Calculated properties

Q: What does r²SCAN+rVV10 give for Zr4Al5C7 [P6_3/mmc, hexagonal]?
A: The ΔHf is -0.62 eV atom⁻¹.

Task: estimate the r2SCAN meta-GGA result for Mg3H4O [P3m1].
Answer: ΔHf -0.88 eV atom⁻¹

Q: What does r²SCAN+rVV10 give for CuCdAlTe3 [Cm, monoclinic]?
A: The ΔHf is -0.42 eV atom⁻¹.

Task: estimate the HSE06+D3 result for YIrSeS2 [Pnma].
Answer: ΔHf -1.47 eV atom⁻¹

Q: What does r²SCAN+rVV10 give for BiSb2As [Pmn2_1, orthorhombic]?
A: The ΔHf is 0.00 eV atom⁻¹.

Q: What does r2SCAN meta-GGA give for Sc2Zr [Cmcm, orthorhombic]?
A: The ΔHf is 0.02 eV atom⁻¹.

Task: estimate the r²SCAN+D4 result for GeSe [Cmc2_1, orthorhombic].
Answer: ΔHf -0.21 eV atom⁻¹
As measured, GeSe (Pnma) has a formation enthalpy of -50.3 kJ/mol (298.15 K).

Q: What does r2SCAN meta-GGA give for HP3-SiS2?
A: The ΔHf is -0.74 eV atom⁻¹.
Experiment gives SiS2 (Ibam) a formation enthalpy of -250.6 kJ/mol, or -0.8658 eV/atom (298 K).

Task: estimate the r2SCAN meta-GGA result for ZnPbP8 [Cmcm].
Answer: ΔHf -0.02 eV atom⁻¹

Q: What does r2SCAN meta-GGA give for MoAlSi [P3_112, trigonal]?
A: The ΔHf is -0.40 eV atom⁻¹.

Q: What does r2SCAN meta-GGA give for BaSnP2S6 [P21]?
A: The ΔHf is -0.89 eV atom⁻¹.

Q: What does r2SCAN meta-GGA give for RuIr2ZnGa2Ge2 [Pnna]?
A: The ΔHf is -0.38 eV atom⁻¹.

Q: What does rev-vdW-DF2 give for TlPb2BiAsF5 [R3m, rhombohedral] (spin polarisation off)?
A: The ΔHf is -1.78 eV atom⁻¹.

Task: estimate the r2SCAN meta-GGA result for TlGaSi2O6 [P1].
Answer: ΔHf -2.48 eV atom⁻¹

Task: estimate the r²SCAN+rVV10 result for spinel CdIn2Se4 [Fd-3m, cubic].
Answer: ΔHf -0.71 eV atom⁻¹

Q: What does r2SCAN meta-GGA give for VMnCo4Ge2 [Amm2]?
A: The ΔHf is -0.22 eV atom⁻¹.

Task: estimate the r2SCAN meta-GGA result for AgZnIn4 [I422, tetragonal].
Answer: ΔHf -0.01 eV atom⁻¹

Task: estimate the r²SCAN+rVV10 result for Na2InAlTe4 [I-4, tetragonal].
Answer: ΔHf -0.76 eV atom⁻¹

Q: What does HSE06+D3 give for BF3 [P-1]?
A: The ΔHf is -2.94 eV atom⁻¹.

Q: What does r2SCAN meta-GGA give for Li2Ni6IrH9 [P-31m, trigonal]?
A: The ΔHf is -0.11 eV atom⁻¹.

Q: What does r²SCAN+rVV10 give for Hf3Nb3Sb2 [R32]?
A: The ΔHf is -0.32 eV atom⁻¹.

Q: What does r2SCAN meta-GGA give for Ti2NbCN2 [P-3m1]?
A: The ΔHf is -1.49 eV atom⁻¹.

Q: What does r²SCAN+rVV10 give for InGeSiP [Pmc2_1, orthorhombic]?
A: The ΔHf is -0.15 eV atom⁻¹.

Task: estimate the r2SCAN meta-GGA result for Zr3TiN4 [Pm-3m, cubic].
Answer: ΔHf -1.89 eV atom⁻¹

Task: estimate the HSE06+D3 result for ScSbTe3 [Pnma].
Answer: ΔHf -0.76 eV atom⁻¹

Task: estimate the HSE06 hybrid DFT result for Lu2O3 [C2/c, monoclinic].
Answer: ΔHf -3.62 eV atom⁻¹
As measured, Lu2O3 (Ia-3) has a formation enthalpy of -1878.2 kJ/mol, or -3.8932 eV/atom (298.15 K).

Q: What does HSE06 hybrid DFT give for HfZrO4 [Pc, monoclinic]?
A: The ΔHf is -3.60 eV atom⁻¹.

Q: What does r2SCAN meta-GGA give for K3Na3Sc2In4O12 [C2/m, monoclinic]?
A: The ΔHf is -2.24 eV atom⁻¹.

Task: estimate the r2SCAN meta-GGA result for CuMn3Se4 [P-43m, cubic].
Answer: ΔHf -0.72 eV atom⁻¹

Q: What does r2SCAN meta-GGA give for ScGaO3 [P6_3cm, hexagonal]?
A: The ΔHf is -2.97 eV atom⁻¹.

Q: What does r²SCAN+rVV10 give for CdGaAsS [Pca2_1, orthorhombic]?
A: The ΔHf is -0.59 eV atom⁻¹.

Q: What does r2SCAN meta-GGA give for ScV4C4H [I4/m, tetragonal]?
A: The ΔHf is -0.64 eV atom⁻¹.